crystal & space group & method & result \\
\hline
triclinic Hg2PuCl8 & P-1 & r2SCAN+rVV10 shifted to the HSE06 gap & computed excess of the optical onset over the energy gap 0.16 eV; energy at which direct absorption first reaches 10 per micrometre 4.46 eV; coefficient of direct absorption for 589 nm light 0.00 per μm; theoretical maximum power conversion efficiency of a 0.5 μm thick solar cell from direct absorption 14.3 % \\
HgAlTeI & P3m1 & r2SCAN shifted to the HSE06 gap+SOC & computed excess of the optical onset over the energy gap 0.35 eV; energy at which direct absorption first reaches 10 per micrometre 2.94 eV; coefficient of direct absorption for 589 nm light 0.00 per μm; theoretical maximum power conversion efficiency of a 0.5 μm thick solar cell from direct absorption 9.9 % \\
orthorhombic Mg14TiVO16 & Pmmm & r2SCAN+U shifted to the HSE06 gap & computed excess of the optical onset over the energy gap 1.50 eV; energy at which direct absorption first reaches 10 per micrometre 3.77 eV; coefficient of direct absorption for 589 nm light 0.0095 per μm; theoretical maximum power conversion efficiency of a 0.5 μm thick solar cell from direct absorption 1.2 % \\
orthorhombic WO2 & Pnma & r2SCAN+U shifted to the HSE06 gap & computed excess of the optical onset over the energy gap 0.33 eV; energy at which direct absorption first reaches 10 per micrometre 2.23 eV; coefficient of direct absorption for 589 nm light 5.0 per μm; theoretical maximum power conversion efficiency of a 0.5 μm thick solar cell from direct absorption 20.8 % \\
LiCaGdS3 & C2/m & r2SCAN shifted to the HSE06 gap & computed excess of the optical onset over the energy gap 0.49 eV; energy at which direct absorption first reaches 10 per micrometre 3.57 eV; coefficient of direct absorption for 589 nm light 0.00 per μm; theoretical maximum power conversion efficiency of a 0.5 μm thick solar cell from direct absorption 5.0 % \\
tetragonal NaCa2CeO4 & I4/mmm & r2SCAN+U shifted to the HSE06 gap & computed excess of the optical onset over the energy gap 0.09 eV; energy at which direct absorption first reaches 10 per micrometre 6.39 eV; coefficient of direct absorption for 589 nm light 0.00 per μm; theoretical maximum power conversion efficiency of a 0.5 μm thick solar cell from direct absorption 9.2 % \\
orthorhombic Cs8P2S & Immm & r2SCAN+rVV10 shifted to the HSE06 gap & computed excess of the optical onset over the energy gap 0.49 eV; energy at which direct absorption first reaches 10 per micrometre 2.02 eV; theoretical maximum power conversion efficiency of a 0.5 μm thick solar cell from direct absorption 20.2 % \\
In2Se3 & I41md & r2SCAN+rVV10 shifted to the HSE06 gap & computed excess of the optical onset over the energy gap 0.04 eV; energy at which direct absorption first reaches 10 per micrometre 3.42 eV; coefficient of direct absorption for 589 nm light 0.00 per μm; theoretical maximum power conversion efficiency of a 0.5 μm thick solar cell from direct absorption 15.5 % \\
monoclinic NiSn3(PO4)4 & Pm & r2SCAN+U shifted to the HSE06 gap & computed excess of the optical onset over the energy gap 0.80 eV; energy at which direct absorption first reaches 10 per micrometre 3.11 eV; coefficient of direct absorption for 589 nm light 0.00 per μm; theoretical maximum power conversion efficiency of a 0.5 μm thick solar cell from direct absorption 5.5 % \\
BaCaBiI & R-3m & r2SCAN+rVV10 shifted to the HSE06 gap & computed excess of the optical onset over the energy gap 0.17 eV; energy at which direct absorption first reaches 10 per micrometre 2.70 eV; coefficient of direct absorption for 589 nm light 0.00 per μm; theoretical maximum power conversion efficiency of a 0.5 μm thick solar cell from direct absorption 12.0 % \\
CuAsTe2 & Pnma & r2SCAN+rVV10 shifted to the HSE06 gap & computed excess of the optical onset over the energy gap 0.14 eV; energy at which direct absorption first reaches 10 per micrometre 1.06 eV; coefficient of direct absorption for 589 nm light 53 per μm; theoretical maximum power conversion efficiency of a 0.5 μm thick solar cell from direct absorption 20.1 % \\
tetradymite (Bi2Te2S) & R-3m & r2SCAN+rVV10 shifted to the HSE06 gap & computed excess of the optical onset over the energy gap 0.42 eV; energy at which direct absorption first reaches 10 per micrometre 1.66 eV; coefficient of direct absorption for 589 nm light 32 per μm; theoretical maximum power conversion efficiency of a 0.5 μm thick solar cell from direct absorption 19.7 % \\
rhombohedral AgHgTeI & R3m & r2SCAN+rVV10 shifted to the HSE06 gap & computed excess of the optical onset over the energy gap 0.02 eV; energy at which direct absorption first reaches 10 per micrometre 1.44 eV; coefficient of direct absorption for 589 nm light 12 per μm; theoretical maximum power conversion efficiency of a 0.5 μm thick solar cell from direct absorption 22.1 % \\
orthorhombic SbAsTe3 & Pnma & r2SCAN+rVV10 shifted to the HSE06 gap & computed excess of the optical onset over the energy gap 0.16 eV; energy at which direct absorption first reaches 10 per micrometre 1.15 eV; coefficient of direct absorption for 589 nm light 89 per μm; theoretical maximum power conversion efficiency of a 0.5 μm thick solar cell from direct absorption 20.8 % \\
Ca2AgBiS4 & Fmm2 & r2SCAN shifted to the HSE06 gap+SOC & computed excess of the optical onset over the energy gap 0.15 eV; energy at which direct absorption first reaches 10 per micrometre 1.75 eV; coefficient of direct absorption for 589 nm light 17 per μm; theoretical maximum power conversion efficiency of a 0.5 μm thick solar cell from direct absorption 18.5 % \\
monoclinic CuBSeS & Cc & r2SCAN shifted to the HSE06 gap & computed excess of the optical onset over the energy gap 0.75 eV; energy at which direct absorption first reaches 10 per micrometre 3.61 eV; coefficient of direct absorption for 589 nm light 0.00 per μm; theoretical maximum power conversion efficiency of a 0.5 μm thick solar cell from direct absorption 2.9 % \\
monoclinic YbMnF5 & C2/c & r2SCAN+U shifted to the HSE06 gap & computed excess of the optical onset over the energy gap 0.01 eV; energy at which direct absorption first reaches 10 per micrometre 2.32 eV; coefficient of direct absorption for 589 nm light 0.00 per μm; theoretical maximum power conversion efficiency of a 0.5 μm thick solar cell from direct absorption 15.8 % \\
tetragonal K2HgSnPo4 & I-42m & r2SCAN+rVV10 shifted to the HSE06 gap & computed excess of the optical onset over the energy gap 0.54 eV; energy at which direct absorption first reaches 10 per micrometre 1.61 eV; coefficient of direct absorption for 589 nm light 43 per μm; theoretical maximum power conversion efficiency of a 0.5 μm thick solar cell from direct absorption 8.3 % \\
tetragonal Sr8AuBi5 & I-4 & r2SCAN shifted to the HSE06 gap+SOC & computed excess of the optical onset over the energy gap 0.15 eV; energy at which direct absorption first reaches 10 per micrometre 1.07 eV; coefficient of direct absorption for 589 nm light 29 per μm; theoretical maximum power conversion efficiency of a 0.5 μm thick solar cell from direct absorption 16.8 % \\
triclinic C9H6N2S & P-1 & r2SCAN+rVV10 shifted to the HSE06 gap & computed excess of the optical onset over the energy gap 0.02 eV; energy at which direct absorption first reaches 10 per micrometre 2.63 eV; coefficient of direct absorption for 589 nm light 0.00 per μm; theoretical maximum power conversion efficiency of a 0.5 μm thick solar cell from direct absorption 10.2 % \\
monoclinic Sr6Te3Se2S & C2/m & r2SCAN+rVV10 shifted to the HSE06 gap & computed excess of the optical onset over the energy gap 0.66 eV; energy at which direct absorption first reaches 10 per micrometre 3.44 eV; coefficient of direct absorption for 589 nm light 0.00 per μm; theoretical maximum power conversion efficiency of a 0.5 μm thick solar cell from direct absorption 2.5 % \\
monoclinic C3H7N11O2 & Cc & r2SCAN+rVV10 shifted to the HSE06 gap & computed excess of the optical onset over the energy gap 0.12 eV; energy at which direct absorption first reaches 10 per micrometre 2.43 eV; coefficient of direct absorption for 589 nm light 0.00 per μm; theoretical maximum power conversion efficiency of a 0.5 μm thick solar cell from direct absorption 9.7 % \\
rhombohedral Ag2MnPuO6 & R-3 & r2SCAN shifted to the HSE06 gap & computed excess of the optical onset over the energy gap 0.04 eV; energy at which direct absorption first reaches 10 per micrometre 1.46 eV; coefficient of direct absorption for 589 nm light 34 per μm; theoretical maximum power conversion efficiency of a 0.5 μm thick solar cell from direct absorption 31.6 % \\
tetragonal NaGa4I5 & I4/m & r2SCAN+rVV10 shifted to the HSE06 gap & computed excess of the optical onset over the energy gap 0.03 eV; energy at which direct absorption first reaches 10 per micrometre 2.77 eV; coefficient of direct absorption for 589 nm light 0.00 per μm; theoretical maximum power conversion efficiency of a 0.5 μm thick solar cell from direct absorption 16.8 % \\